Computed values

gaseous tris(dimethylamido)antimony (Sb(NMe2)3), Sb atom (bonded to 3 N), isolated molecule by HSE06 ΔSCF on r2SCAN+rVV10 geometries (remark: its lab check passed, but lacked some of these elements; its calibration, in a metal, may not carry over) → E_B(Sb 3d5/2) (E_vac = 0, calibrated to one experimental line) 534.80 eV